First-principles data

reaction Ru(EtCp)(dmpd)* → Ru(cyclo[C(CHCH3)CHCHCHCH])(dmpd)* + H* on Ru(0001) precovered with 7.5 O per nm², 1.59 nm² cell, dmpd: 2,4-dimethylpentadienyl / harmonic transition-state theory on RPBE//rev-vdW-DF2 (remark: the barrier may be too high, as the path starts above the reactants' lowest state; may be too fast, as any rise to the separated fragments isn't counted; the reactant is unbound in this method, so this means little) / log₁₀ of the forward rate constant k$_{f}$ (s⁻¹) at 200 °C 2.9 / log₁₀ of the forward rate constant k$_{f}$ (s⁻¹) at 300 °C 4.6 / log₁₀ of the forward rate constant k$_{f}$ (s⁻¹) at 400 °C 5.9
the reaction Al(N(CH3)2)(CH3)2* → Al(CH3)2* + N(CH3)2* on Mo(110) / harmonic transition-state theory on rev-vdW-DF2 (remark: this method missed its lab check on barriers) / log₁₀ of the forward rate constant k$_{f}$ (s⁻¹) at 200 °C 8.1 / log₁₀ of the forward rate constant k$_{f}$ (s⁻¹) at 300 °C 8.9 / log₁₀ of the forward rate constant k$_{f}$ (s⁻¹) at 400 °C 9.4 / log10 of the reverse rate constant in s⁻¹ at 300 °C, per site at unit coverages 7.4 / log10 of the reactive uptake coefficient per gas-surface collision at T = 300 °C 0.0
cyclo[CCHCH(O)CHCHCH](ads) + O(ads) → cyclo[CCH(O)CHCCHCH](ads) + OH(ads) on W(110) / harmonic transition-state theory on RPBE//rev-vdW-DF2 / base-10 logarithm of the per-site forward rate constant in s⁻¹ at 200 °C and unit coverages -7.5 / base-10 logarithm of the per-site forward rate constant in s⁻¹ at 300 °C and unit coverages -3.9 / base-10 logarithm of the per-site forward rate constant in s⁻¹ at 400 °C and unit coverages -1.4 / log10 of the reverse rate constant in s⁻¹ at 300 °C, per site at unit coverages 8.9
reaction Al(Cp)* → Al* + (Cp)* on Al-terminated θ-CuAl2(001) precovered with 10.9 Al per nm², surface cell area 1.46 nm² / harmonic transition-state theory on optB88-vdW//rev-vdW-DF2 (remark: the same calculation in rev-vdW-DF2 missed its lab check on clean surfaces' barriers; the surface itself rearranges) / log₁₀ of the forward rate constant k$_{f}$ (s⁻¹) at 200 °C 6.3 / log₁₀ of the forward rate constant k$_{f}$ (s⁻¹) at 300 °C 7.3 / log₁₀ of the forward rate constant k$_{f}$ (s⁻¹) at 400 °C 7.9
the reaction PF* → F* + P* on Ir(111) / harmonic transition-state theory on r2SCAN+rVV10//rev-vdW-DF2 (remark: the same calculation in rev-vdW-DF2 missed its lab check on barriers) / log₁₀ of the forward rate constant k$_{f}$ (s⁻¹) at 200 °C 0.6 / log₁₀ of the forward rate constant k$_{f}$ (s⁻¹) at 300 °C 2.7 / log₁₀ of the forward rate constant k$_{f}$ (s⁻¹) at 400 °C 4.3 / log10 of the reverse rate constant in s⁻¹ at 300 °C, per site at unit coverages 8.1
Mo(NH$_{3}$)I* → Mo(NH$_{3}$)* + I* on the Mo/N-terminated β-Mo$_{2}$N(001) surface / harmonic transition-state theory on RPBE//rev-vdW-DF2 / log₁₀ of the forward rate constant k$_{f}$ (s⁻¹) at 200 °C 11.6 / log₁₀ of the forward rate constant k$_{f}$ (s⁻¹) at 300 °C 11.7 / log₁₀ of the forward rate constant k$_{f}$ (s⁻¹) at 400 °C 11.8 / log10 of the reverse rate constant in s⁻¹ at 300 °C, per site at unit coverages 10.8
the reaction SiI* + H* → HI* + Si* on Si-terminated tetragonal MoSi2(112) / harmonic transition-state theory on rev-vdW-DF2 (remark: this method missed its lab check on barriers; the surface itself rearranges; only an estimate, as no saddle converged) / base-10 logarithm of the per-site forward rate constant in s⁻¹ at 200 °C and unit coverages 0.4 / base-10 logarithm of the per-site forward rate constant in s⁻¹ at 300 °C and unit coverages 2.6 / base-10 logarithm of the per-site forward rate constant in s⁻¹ at 400 °C and unit coverages 4.2
the reaction cyclo[C(CH3)(O)CHCHCHCH]* → (MeCp)* + O* on Rh(111) / harmonic transition-state theory on rev-vdW-DF2 (remark: this method missed its lab check on barriers) / log₁₀ of the forward rate constant k$_{f}$ (s⁻¹) at 200 °C 8.3 / log₁₀ of the forward rate constant k$_{f}$ (s⁻¹) at 300 °C 9.1 / log₁₀ of the forward rate constant k$_{f}$ (s⁻¹) at 400 °C 9.7 / log10 of the reverse rate constant in s⁻¹ at 300 °C, per site at unit coverages 0.4
Br loss from SiBr$_{3}$N(CH$_{3}$)$_{2}$* to give SiBr$_{2}$N(CH$_{3}$)$_{2}$* and Br* on the Si-terminated (210) facet of TiSi (axis convention b < c < a) / harmonic transition-state theory on r2SCAN+rVV10//rev-vdW-DF2 (remark: the same calculation in rev-vdW-DF2 missed its lab check on barriers; the saddle is mainly another motion than the bond's breaking) / log₁₀ of the forward rate constant k$_{f}$ (s⁻¹) at 200 °C 7.7 / log₁₀ of the forward rate constant k$_{f}$ (s⁻¹) at 300 °C 8.3 / log₁₀ of the forward rate constant k$_{f}$ (s⁻¹) at 400 °C 8.7 / log10 of the reverse rate constant in s⁻¹ at 300 °C, per site at unit coverages -5.9 / log10 of the reactive uptake coefficient per gas-surface collision at T = 300 °C -0.9
loss of one I atom from adsorbed SiBr$_{2}$I to the surface, forming SiBr$_{2}$* and I*, on Si-terminated TiSi$_{2}$ (C54) (111) / harmonic transition-state theory on rev-vdW-DF2 (remark: this method missed its lab check on barriers) / log₁₀ of the forward rate constant k$_{f}$ (s⁻¹) at 200 °C 11.5 / log₁₀ of the forward rate constant k$_{f}$ (s⁻¹) at 300 °C 11.7 / log₁₀ of the forward rate constant k$_{f}$ (s⁻¹) at 400 °C 11.8 / log10 of the reverse rate constant in s⁻¹ at 300 °C, per site at unit coverages 9.9
the reaction CHCHCHC* → CHCHC* + CH* on Co/Si-terminated CoSi(100) / harmonic transition-state theory on r2SCAN+rVV10//rev-vdW-DF2 (remark: the same calculation in rev-vdW-DF2 missed its lab check on barriers; the slab's lower magnetic state isn't used) / log₁₀ of the forward rate constant k$_{f}$ (s⁻¹) at 200 °C -2.2 / log₁₀ of the forward rate constant k$_{f}$ (s⁻¹) at 300 °C 0.6 / log₁₀ of the forward rate constant k$_{f}$ (s⁻¹) at 400 °C 2.5 / log10 of the reverse rate constant in s⁻¹ at 300 °C, per site at unit coverages 4.2
the reaction CH3C(CH2)CH2* → CH3C(CH)CH2* + H* on Si-terminated Mo3Si(110) / harmonic transition-state theory on rev-vdW-DF2 (remark: this method missed its lab check on barriers) / log₁₀ of the forward rate constant k$_{f}$ (s⁻¹) at 200 °C 4.4 / log₁₀ of the forward rate constant k$_{f}$ (s⁻¹) at 300 °C 5.7 / log₁₀ of the forward rate constant k$_{f}$ (s⁻¹) at 400 °C 6.6 / log10 of the reverse rate constant in s⁻¹ at 300 °C, per site at unit coverages 7.2
elementary step HCHO* + * → HCO* + H* on Pt(111) / harmonic transition-state theory on r2SCAN+rVV10//rev-vdW-DF2 (remark: the same calculation in rev-vdW-DF2 missed its lab check on barriers) / log₁₀ of the forward rate constant k$_{f}$ (s⁻¹) at 200 °C 11.8 / log₁₀ of the forward rate constant k$_{f}$ (s⁻¹) at 300 °C 12.0 / log₁₀ of the forward rate constant k$_{f}$ (s⁻¹) at 400 °C 12.2 / log10 of the reverse rate constant in s⁻¹ at 300 °C, per site at unit coverages 3.0 / log10 of the reactive uptake coefficient per gas-surface collision at T = 300 °C 0.0
splitting of chemisorbed Al(C$_{2}$H$_{5}$)$_{2}$Br into adsorbed Al(C$_{2}$H$_{5}$)$_{2}$ and a bromine adatom on Al-terminated Al$_{3}$Ta(110) / harmonic transition-state theory on rev-vdW-DF2 (remark: this method missed its lab check on barriers) / log₁₀ of the forward rate constant k$_{f}$ (s⁻¹) at 200 °C 8.3 / log₁₀ of the forward rate constant k$_{f}$ (s⁻¹) at 300 °C 9.0 / log₁₀ of the forward rate constant k$_{f}$ (s⁻¹) at 400 °C 9.6 / log10 of the reverse rate constant in s⁻¹ at 300 °C, per site at unit coverages 11.3 / log10 of the reactive uptake coefficient per gas-surface collision at T = 300 °C 0.0
elementary step CHNH$_{2}$* + * → CHNH* + H* on Co(0001) / harmonic transition-state theory on rev-vdW-DF2 (remark: this method missed its lab check on barriers) / log₁₀ of the forward rate constant k$_{f}$ (s⁻¹) at 200 °C 5.1 / log₁₀ of the forward rate constant k$_{f}$ (s⁻¹) at 300 °C 6.5 / log₁₀ of the forward rate constant k$_{f}$ (s⁻¹) at 400 °C 7.5 / log10 of the reverse rate constant in s⁻¹ at 300 °C, per site at unit coverages 1.0
the reaction CH3CCH* → CH2CCH* + H* on Al/Ir-terminated IrAl(110) / harmonic transition-state theory on RPBE//rev-vdW-DF2 / log₁₀ of the forward rate constant k$_{f}$ (s⁻¹) at 200 °C 1.0 / log₁₀ of the forward rate constant k$_{f}$ (s⁻¹) at 300 °C 3.1 / log₁₀ of the forward rate constant k$_{f}$ (s⁻¹) at 400 °C 4.5 / log10 of the reverse rate constant in s⁻¹ at 300 °C, per site at unit coverages 3.3 / log10 of the reactive uptake coefficient per gas-surface collision at T = 300 °C -0.1
CH$_{3}$N(C)CH$_{2}$* → CH$_{2}$N(C)CH$_{2}$* + H* step on the Ni-terminated δ-Ni$_{2}$Si(100) slab (axes b < a < c) / harmonic transition-state theory on optB88-vdW//rev-vdW-DF2 (remark: the same calculation in rev-vdW-DF2 missed its lab check on barriers) / log₁₀ of the forward rate constant k$_{f}$ (s⁻¹) at 200 °C 3.1 / log₁₀ of the forward rate constant k$_{f}$ (s⁻¹) at 300 °C 4.8 / log₁₀ of the forward rate constant k$_{f}$ (s⁻¹) at 400 °C 5.9 / log10 of the reverse rate constant in s⁻¹ at 300 °C, per site at unit coverages 8.4
reaction cyclo[C(CH)CCHCHCH]* → cyclo[CCCHCHCH]* + CH* on Al/Sc-terminated Al3Sc(111) / harmonic transition-state theory on RPBE//rev-vdW-DF2 / log₁₀ of the forward rate constant k$_{f}$ (s⁻¹) at 200 °C -0.7 / log₁₀ of the forward rate constant k$_{f}$ (s⁻¹) at 300 °C 1.6 / log₁₀ of the forward rate constant k$_{f}$ (s⁻¹) at 400 °C 3.3 / log10 of the reverse rate constant in s⁻¹ at 300 °C, per site at unit coverages 4.3
cyclo[CH(SiI$_{2}$)CHCHCHCH]* → cyclo[CH(SiI)CHCHCHCH]* + I* on Si-terminated IrSi(011) (b < a < c) / harmonic transition-state theory on rev-vdW-DF2 (remark: this method missed its lab check on barriers) / log₁₀ of the forward rate constant k$_{f}$ (s⁻¹) at 200 °C 11.2 / log₁₀ of the forward rate constant k$_{f}$ (s⁻¹) at 300 °C 11.4 / log₁₀ of the forward rate constant k$_{f}$ (s⁻¹) at 400 °C 11.6 / log10 of the reverse rate constant in s⁻¹ at 300 °C, per site at unit coverages 10.8
splitting of chemisorbed H$_{2}$O into adsorbed OH and a hydrogen adatom on Si-terminated NiSi$_{2}$(111) / harmonic transition-state theory on RPBE//rev-vdW-DF2 / log₁₀ of the forward rate constant k$_{f}$ (s⁻¹) at 200 °C 7.5 / log₁₀ of the forward rate constant k$_{f}$ (s⁻¹) at 300 °C 8.3 / log₁₀ of the forward rate constant k$_{f}$ (s⁻¹) at 400 °C 8.9 / log10 of the reverse rate constant in s⁻¹ at 300 °C, per site at unit coverages -2.0 / log10 of the reactive uptake coefficient per gas-surface collision at T = 300 °C -7.5
CH$_{2}$NH$_{2}$(a) → CHNH$_{2}$(a) + H(a) on NiSi(111)-Ni/Si / harmonic transition-state theory on RPBE//rev-vdW-DF2 / log₁₀ of the forward rate constant k$_{f}$ (s⁻¹) at 200 °C 2.0 / log₁₀ of the forward rate constant k$_{f}$ (s⁻¹) at 300 °C 4.1 / log₁₀ of the forward rate constant k$_{f}$ (s⁻¹) at 400 °C 5.6 / log10 of the reverse rate constant in s⁻¹ at 300 °C, per site at unit coverages 3.2
reaction AlH2(EtCp)* → AlH(EtCp)* + H* on Al-terminated RuAl(100) / harmonic transition-state theory on optB88-vdW//rev-vdW-DF2 (remark: the same calculation in rev-vdW-DF2 missed its lab check on barriers) / log₁₀ of the forward rate constant k$_{f}$ (s⁻¹) at 200 °C 3.9 / log₁₀ of the forward rate constant k$_{f}$ (s⁻¹) at 300 °C 5.6 / log₁₀ of the forward rate constant k$_{f}$ (s⁻¹) at 400 °C 6.8 / log10 of the reverse rate constant in s⁻¹ at 300 °C, per site at unit coverages 11.4 / log10 of the reactive uptake coefficient per gas-surface collision at T = 300 °C 0.0
surface reaction NH$_{3}$* + I* → NH$_{2}$* + HI* on the Al-terminated Al$_{3}$Ti(110) surface / harmonic transition-state theory on RPBE//rev-vdW-DF2 (remark: a lower minimum lies just before the saddle) / base-10 logarithm of the per-site forward rate constant in s⁻¹ at 200 °C and unit coverages -2.7 / base-10 logarithm of the per-site forward rate constant in s⁻¹ at 300 °C and unit coverages -0.2 / base-10 logarithm of the per-site forward rate constant in s⁻¹ at 400 °C and unit coverages 1.6
the reaction SiBr2* → SiBr* + Br* on Si-terminated tetragonal WSi2(112) / harmonic transition-state theory on rev-vdW-DF2 (remark: this method missed its lab check on barriers) / log₁₀ of the forward rate constant k$_{f}$ (s⁻¹) at 200 °C 10.7 / log₁₀ of the forward rate constant k$_{f}$ (s⁻¹) at 300 °C 11.0 / log₁₀ of the forward rate constant k$_{f}$ (s⁻¹) at 400 °C 11.2 / log10 of the reverse rate constant in s⁻¹ at 300 °C, per site at unit coverages 8.3 / log10 of the reactive uptake coefficient per gas-surface collision at T = 300 °C 0.0